Calculated properties

## TiI₄ adsorbed on Ru(0001)-(2×2)-O with 0.25 ML O in hcp hollows, molecularly adsorbed at 0.99 per nm²
r²SCAN+rVV10 results
remark: partly dissociated, with a bond stretched by over 18%; at best metastable, as a reacted form is lower in r2SCAN+rVV10; a bond of the surface opens
length of the shortest adsorbate-to-surface Ti-Ru bond: 2.94 angstrom
length of the shortest adsorbate-to-surface I-Ru bond: 2.70 angstrom
length of the shortest adsorbate-to-surface Ti-O bond: 1.77 angstrom
largest-magnitude change in I-Ti bond length on adsorption (signed): 0.549 angstrom

## TiCl4 adsorbed on bare RuAl(110), coverage 1.00 per nm², intact
rev-vdW-DF2 results
remark: partly dissociated, with a bond stretched by over 18%; at best metastable, as a reacted form is lower in r2SCAN+rVV10
length of the shortest adsorbate-to-surface Ti-Ru bond: 2.14 angstrom